Sn at the Σ3 (111)[1-10] STGB of W (bcc), solute in place of W, solute density per area 5.75 nm⁻² | r2SCAN | shortest Sn–W interatomic distance 2.92 angstrom | Bader charge qB of the Sn impurity 0.04 e | increase in normal expansion over the pure, solute-free grain boundary 0.20 angstrom